Simulation summary

r2SCAN predicts that ZrGe3O8 [P2, #3] has a conduction-band effective mass of 0.39 m0.
r2SCAN gives a sheet of Hf2ZrS4Se2 [C2, #5] (2 layers) (remark: doubtful) a conduction-band effective mass of 0.45 m0.
v2-sregTM predicts that a sheet of YSiTe3 [P-31m, #162] (3 layers) has a conduction-band effective mass of 0.35 m0.
r2SCAN predicts that Ca7PbO4Po4 [I-42m, #121] has a conduction-band effective mass of 0.43 m0.